{"compound": "(010)-oriented Ga₂AlAs₃ surface", "space_group": "No. 44", "system": "18.3 Å film", "method": "DFT (PBE)", "surface formation energy [J/m²]": 0.55}
{"compound": "(010)-oriented ordered Sc₀.₇₅In₀.₂₅N surface", "space_group": "No. 12", "system": "8.1 Å film", "method": "PET-OMat-S (machine-learned potential)", "surface formation energy [J/m²]": 2.30}
{"compound": "(110)-oriented zincblende aluminum arsenide surface", "system": "6.0 Å film", "method": "DFT (PBE)", "remark": "doubtful: it includes the strain energy of another functional's geometry", "surface formation energy [J/m²]": 0.79}
{"compound": "(010)-oriented InGaAlAs₃ surface", "space_group": "No. 8", "system": "8.2 Å film", "method": "revPBE", "remark": "doubtful: it includes the strain energy of another functional's geometry", "surface formation energy [J/m²]": 0.47}
{"compound": "(101̄1)-oriented elemental silver surface", "space_group": "No. 166", "system": "12.3 Å film", "method": "DFT (PBEsol)", "surface formation energy [J/m²]": 1.03, "observed": "Ag (Fm-3m): mean surface energy = 1.14 J/m²"}
{"compound": "(100)-oriented PtNiAl₂ surface", "space_group": "No. 31", "system": "4.1 Å film", "method": "DFT (PBE)", "surface formation energy [J/m²]": 1.64}
{"compound": "(100)-oriented TiMoAl₄ surface", "space_group": "No. 10", "system": "18.3 Å film", "method": "DFT (PBE)", "surface formation energy [J/m²]": 1.63}
{"compound": "(100)-oriented Fe₄Co surface", "space_group": "No. 12", "system": "10.5 Å film", "method": "DFT (r2SCAN)", "remark": "doubtful: it includes the strain energy of another functional's geometry", "surface formation energy [J/m²]": 3.44}
{"compound": "(110)-oriented ordered LiMg₀.₅Cd₀.₅ surface", "space_group": "No. 225", "system": "7.1 Å film", "method": "DFT (PBE)", "surface formation energy [J/m²]": 0.66}
{"compound": "Ti2SO", "space_group": "Imm2", "system": "(010) surface, 9.2 Å film", "method": "DFT (PBE)", "surface formation energy [J/m²]": 1.74}
{"compound": "chalcopyrite CuInSe2", "space_group": "I-42d", "system": "(110) surface, 8.2 Å film", "method": "DFT (PBEsol)", "surface formation energy [J/m²]": 0.41}
{"compound": "AuAg", "space_group": "Pmmn", "system": "(010) surface, 10.1 Å film", "method": "EAM (force field)", "surface formation energy [J/m²]": 1.03}
{"compound": "(100)-oriented TiNbO₄ surface", "space_group": "No. 119", "system": "7.8 Å film", "method": "DFT (LDA)", "remark": "doubtful: it includes the strain energy of another functional's geometry", "surface formation energy [J/m²]": 0.86}
{"compound": "(010)-oriented ordered Ge₀.₅Si₀.₅O₂ surface", "space_group": "No. 14", "system": "6.6 Å film", "method": "DFT (r2SCAN)", "surface formation energy [J/m²]": 1.23}
{"compound": "W3Ge2Si4", "space_group": "C2/m", "system": "(100) surface, 6.0 Å film", "method": "RPBE", "remark": "doubtful: it includes the strain energy of another functional's geometry", "surface formation energy [J/m²]": 2.30}
{"compound": "(112̄0)-oriented ordered In₀.₄Al₀.₆As₀.₂Sb₀.₈ surface", "space_group": "No. 160", "system": "4.4 Å film", "method": "MACE-MPA-0 (machine-learned potential)", "surface formation energy [J/m²]": 0.37}
{"compound": "(112̄0)-oriented silicon carbide surface", "space_group": "No. 160", "system": "6.2 Å film", "method": "SevenNet-0+D3(BJ) (machine-learned potential)", "surface formation energy [J/m²]": 2.25, "observed": "SiC (phase not stated): mean surface energy = 2.8 J/m² (ceramic)"}
{"compound": "(110)-oriented β-lithium aluminide surface", "space_group": "No. 227", "system": "9.0 Å film", "method": "DFT (PBEsol)", "surface formation energy [J/m²]": 0.83}
{"compound": "(001)-oriented ReSTe surface", "space_group": "No. 216", "system": "5.0 Å film", "method": "DFT (r2SCAN)", "surface formation energy [J/m²]": 0.59}
{"compound": "(112̄0)-oriented LuCuS₂ surface", "space_group": "No. 156", "system": "7.6 Å film", "method": "DFT (PBE)", "remark": "doubtful: it includes the strain energy of another functional's geometry", "surface formation energy [J/m²]": 0.73}
{"compound": "CoNi", "space_group": "P-6m2", "system": "(11-20) surface, 4.9 Å film", "method": "DFT (PBEsol)", "surface formation energy [J/m²]": 2.90}
{"compound": "Fe5Co2", "space_group": "C2/m", "system": "(110) surface, 7.7 Å film", "method": "DFT (PBEsol)", "surface formation energy [J/m²]": 2.96}
{"compound": "CaZn2Sb2", "space_group": "P-3m1", "system": "(10-11) surface, 3.5 Å film", "method": "DFT (PBE)", "surface formation energy [J/m²]": 0.37}
{"compound": "(112̄0)-oriented Pb₂SnSSe₂ surface", "space_group": "No. 156", "system": "8.6 Å film", "method": "DFT (LDA)", "remark": "doubtful: it includes the strain energy of another functional's geometry", "surface formation energy [J/m²]": 0.39}